crystal	symmetry	system	functional	remark	result	measured
NiZnSi	Imma	-	DFT (PBEsol)	-	average DOS within approximately ±0.2 eV of the Fermi level 0.477 states/eV per atom; isotropic shear modulus μ (Hill approximation) 61.11 GPa; E_VRH 159.9 GPa; ν_H 0.308; longitudinal sound speed in the polycrystalline material 5.984 km/s; S-wave velocity of the polycrystalline material 3.151 km/s	-
FePtCu₂	P4mm	-	HSE06 hybrid DFT	-	average DOS within approximately ±0.2 eV of the Fermi level 0.334 states/eV per atom; spin polarisation in the vicinity of the Fermi level -30.48 %; maximum spin magnetic moment on a single atom 3.424 Bohr magnetons	-
WSi	P4/nmm	+2% uniaxial strain along [100], other dimensions held	r2SCAN meta-GGA	-	average DOS within approximately ±0.2 eV of the Fermi level 0.244 states/eV per atom; Fermi velocity averaged over the Fermi surface 4.709 10⁵ m/s; energy difference ΔE with respect to the unstrained lattice 6.748 meV atom⁻¹; uniaxial stress σ (positive in tension) 7.410 GPa	-
IrRe₃	Pm3̄m	-	MS2	-	average DOS within approximately ±0.2 eV of the Fermi level 0.726 states/eV per atom; Fermi velocity averaged over the Fermi surface 5.635 10⁵ m/s	-
GaAlAsBi	R3m	-	TASK	-	average DOS within approximately ±0.2 eV of the Fermi level 0.029 states/eV per atom	-
Cu2InAuSn2	P-4m2	-	HSE06 hybrid DFT	-	average DOS within approximately ±0.2 eV of the Fermi level 0.312 states/eV per atom	-
V₅Mo	P3̄m1	ε_biax = +1.2% in the (0001) plane	DFT-LDA	-	average DOS within approximately ±0.2 eV of the Fermi level 1.418 states/eV per atom	-
LaSc₂NC₂	P3̄m1	-	PBEsol+SOC	-	average DOS within approximately ±0.2 eV of the Fermi level 0.943 states/eV per atom	-
L12 FePt₃	-	-	DFT (PBEsol)	not the ground state	average DOS within approximately ±0.2 eV of the Fermi level 1.201 states/eV per atom; Fermi velocity averaged over the Fermi surface 3.058 10⁵ m/s; spin polarisation in the vicinity of the Fermi level -42.82 %; maximum spin magnetic moment on a single atom 3.197 Bohr magnetons	ordered moment 3.3 μB (Cu3Au type, for Fe, 0 K, saturation moment)
ordered Sn₀.₅Ge₀.₅	P6̄m2	-1.5% axial strain in the [0001] direction	r2SCAN+SOC	-	average DOS within approximately ±0.2 eV of the Fermi level 0.027 states/eV per atom; energy difference ΔE with respect to the unstrained lattice 2.475 meV atom⁻¹; uniaxial stress σ (positive in tension) -1.847 GPa	-
Cu3PtGa4	P4/mmm	on the lattice of Ir3PtGa4	r2SCAN meta-GGA	-	average DOS within approximately ±0.2 eV of the Fermi level 0.321 states/eV per atom	-
Ca₄GeAs	P4/mmm	-	optB88-vdW	-	average DOS within approximately ±0.2 eV of the Fermi level 0.460 states/eV per atom	-
tungsten mononitride	P6̄2m	-	DFT (PBEsol)	-	average DOS within approximately ±0.2 eV of the Fermi level 0.812 states/eV per atom; Drude plasma energy ħω_p averaged over directions 5.268 eV; free-carrier plasma energy in the ab plane 5.210 eV; c-axis unscreened plasma energy 5.381 eV; mean ρ_0 × λ over crystal directions 7.257 10⁻¹⁶ Ω m²; resistivity–mean free path product in the basal plane 8.093 10⁻¹⁶ Ω m²	-
Mo₅PtAl₂	P4̄m2	in the unit cell of Mo₅CuAl₂	HISS	-	average DOS within approximately ±0.2 eV of the Fermi level 0.514 states/eV per atom	-
molybdenum diphosphide	Cmc2₁	shear strain of +2.25% between the [001] and [010] directions	SOGGA11	-	average DOS within approximately ±0.2 eV of the Fermi level 0.172 states/eV per atom; energy difference ΔE with respect to the unstrained lattice 3.453 meV atom⁻¹; τ_shear 3.327 GPa	-
Al₄NPSb₂	Pm	in the unit cell of Al₄NPAs₂	DFT-LDA	-	average DOS within approximately ±0.2 eV of the Fermi level 0.123 states/eV per atom	-